Calculated properties

When Y$_2$ScCBi in P4/mmm, no. 123 is calculated with r2SCAN, the elastic constant (C11) is 165 GPa, the elastic constant (C12) is 30.8 GPa, the elastic constant (C13) is 47.8 GPa, the elastic constant (C33) is 183 GPa, the elastic constant (C44) is 55.3 GPa and the elastic constant (C66) is 42.7 GPa.
When Rh2GaSn in P4/mmm is calculated with r2SCAN, the mean interband ε2 from 800 to 2500 nm is 34.
When LaSn$_2$Bi in P4/mmm, no. 123 is calculated with r2SCAN+rVV10, the mean Bader charge (La) is 1.38 e, the mean Bader charge (Sn) is -0.41 e and the mean Bader charge (Bi) is -0.57 e.
We ran r2SCAN+rVV10 on IrF5 in C2/c and found that its mean spins with what they induce (Ir) is 2 μB.
When BaMn$_2$Fe$_4$O$_{11}$ in Cc, no. 9 is calculated with HSE06, the sizes of the largest moments within atomic spheres (Fe) is 4.00 μB, the sizes of the largest moments within atomic spheres (Mn) is 2.61 μB and the sizes of the largest moments within atomic spheres (O) is 0.12 μB.
We ran r2SCAN+rVV10 on RbOsCl$_2$F$_6$ in Pmmn, no. 59 and found that its electrons per atom (filled shells, F 2p) is 5.5 and its band centre from the valence band top (filled shells, F 2p) is -3.96 eV.
When Sr2Ca4Sb3F2 in I4/mmm is calculated with r2SCAN+rVV10, the mean Bader basin volume (Sr) is 21.7 Å³, the mean Bader basin volume (Ca) is 14.4 Å³, the mean Bader basin volume (Sb) is 54.3 Å³ and the mean Bader basin volume (F) is 15.1 Å³.
When Cs2HgZn3F12 in C2/m is calculated with r2SCAN, the energy of formation is -2.31 eV/atom.
We ran r2SCAN on TaVMo$_2$ in Pmma, no. 51 and found that its electrons per atom (filled shells, Ta 5d) is 3.9, its band centre from the Fermi level (filled shells, Ta 5d) is -2.19 eV, its electrons per atom (filled shells, V 3d) is 3.8, its band centre from the Fermi level (filled shells, V 3d) is -1.52 eV, its electrons per atom (filled shells, Mo 4d) is 5.3 and its band centre from the Fermi level (filled shells, Mo 4d) is -2.08 eV.
We ran r2SCAN+rVV10 on C13H13N3O5 in P-1 and found that its energy of formation is -0.19 eV/atom.
When La2AuGe3 in Imm2 is calculated with r2SCAN, the electrons per atom (filled shells, La 5d) is 2.1, the band centre from the Fermi level (filled shells, La 5d) is -2.31 eV, the electrons per atom (filled shells, La 4f) is 0.2, the band centre from the Fermi level (filled shells, La 4f) is -1.80 eV, the electrons per atom (filled shells, Au 5d) is 9.5 and the band centre from the Fermi level (filled shells, Au 5d) is -5.31 eV.
When NaTl2AgF6 in R3 is calculated with r2SCAN shifted to the HSE06 gap, the refractive index at 589 nm (across c) is 1.71 and the refractive index at 589 nm (along c) is 1.73.
When Fe$_2$NiB in I-4, no. 82 is calculated with r2SCAN, the elastic constant (C11) is 330 GPa, the elastic constant (C12) is 189 GPa, the elastic constant (C13) is 136 GPa, the elastic constant (C33) is 367 GPa, the elastic constant (C44) is 97.7 GPa and the elastic constant (C66) is 116 GPa.
When NaBi$_2$MnO$_6$ in R3, no. 146 is calculated with r2SCAN+U, the mean electron mass is 4.10 m_e.
When Rh$_3$PtSn in P-1, no. 2 is calculated with r2SCAN, the site moments (Pt) is 0.13 μB.
When MgPd$_5$Ga in P4/mmm, no. 123 is calculated with r2SCAN, the energy of formation is -0.48 eV/atom.
When VFe$_2$Pt$_3$ in P4/mmm, no. 123 is calculated with r2SCAN, the elastic constant (C11) is 458 GPa, the elastic constant (C12) is 86.7 GPa, the elastic constant (C13) is 157 GPa, the elastic constant (C33) is 356 GPa, the elastic constant (C44) is 123 GPa and the elastic constant (C66) is 62.9 GPa.
When BiInS2 in R-3m is calculated with r2SCAN+rVV10, the interband ε2 (3 eV) is 7.9 and the interband ε2 (5 eV) is 9.2.
When V$_4$CoPt$_5$ in Pmmm, no. 47 is calculated with r2SCAN, the calculated band gap with spin-orbit coupling is 0.00 eV.
We ran r2SCAN on Hf$_2$IrGe in P2$_1$/m, no. 11 and found that its volume is 18.8 Å³/atom.
When LaAl$_2$B$_{28}$ in P1, no. 1 is calculated with r2SCAN, the electrons per atom (filled shells, La 5d) is 1.8, the band centre from the valence band top (filled shells, La 5d) is -5.58 eV, the electrons per atom (filled shells, La 4f) is 0.3, the band centre from the valence band top (filled shells, La 4f) is -3.36 eV, the electrons per atom (filled shells, Al 3p) is 1.2 and the band centre from the valence band top (filled shells, Al 3p) is -8.08 eV.
When Nb$_2$Co$_3$Ge in P6$_3$/mmc, no. 194 is calculated with r2SCAN, the absorption of a small sphere in water (400 to 700 nm) is 12 μm²/μm³ and the absorption of a small sphere in water (700 to 1350 nm) is 3.8 μm²/μm³.
We ran HSE06 on Au$_5$Sb in C2/m, no. 12 and found that its calculated band gap with spin-orbit coupling is 0.00 eV.
We ran HSE06 on RbBa$_2$IrO$_4$ in I4/mmm, no. 139 and found that its calculated least direct gap is 2.00 eV.
When ordered CaAs$_{0.5}$P$_{0.5}$ in P-6m2, no. 187 is calculated with r2SCAN+rVV10, the electrons per atom (filled shells, As 4s) is 1.8, the band centre from the valence band top (filled shells, As 4s) is -10.48 eV, the electrons per atom (filled shells, As 4p) is 4.5, the band centre from the valence band top (filled shells, As 4p) is -2.36 eV, the electrons per atom (filled shells, P 3p) is 4.5 and the band centre from the valence band top (filled shells, P 3p) is -2.64 eV.
When Ca$_2$Ir$_2$Si$_2$B in C2/m, no. 12 is calculated with r2SCAN, the resistivity times mean free path along worst axis is 57.7 ×10⁻¹⁶ Ω m².
When ordered In$_{0.5}$Ga$_{1.5}$O$_3$ in P-1, no. 2 is calculated with r2SCAN, the electron mass (at 4° from the normal to the ab plane) is 0.25 m_e, the electron mass (at 9° from a) is 0.25 m_e and the electron mass (at 15° from the normal to the ac plane) is 0.26 m_e.
We ran r2SCAN+rVV10 on SrCa$_2$P$_2$ in P-3m1, no. 164 and found that its distance to the next valence band is 0.25 eV.
When K$_2$Zn$_2$Si$_8$O$_{19}$ in C2, no. 5 is calculated with r2SCAN, the electrons per atom (filled shells, K 3p) is 6.0, the band centre from the valence band top (filled shells, K 3p) is -11.18 eV, the electrons per atom (filled shells, Zn 3d) is 9.9, the band centre from the valence band top (filled shells, Zn 3d) is -3.56 eV, the electrons per atom (filled shells, Si 3p) is 0.9 and the band centre from the valence band top (filled shells, Si 3p) is -5.01 eV.
When BaSc$_2$F$_8$ in C2/m, no. 12 is calculated with r2SCAN, the mean electron mass is 6.10 m_e.
When Cu5O2(AsO4)2 in P-1 is calculated with HSE06, the calculated least direct gap is 3.29 eV.
We ran r2SCAN+rVV10 shifted to the HSE06 gap on ordered ZnTe$_{0.5}$Se$_{0.5}$ in P3m1, no. 156 and found that its refractive index at long wavelengths is 2.60, its electronic permittivity is 6.79, its refractive index at 589 nm is 2.81, its birefringence at long wavelengths is 0.032, its birefringence at 589 nm is 0.168 and its onset of direct absorption at 1 per μm is 2.02 eV.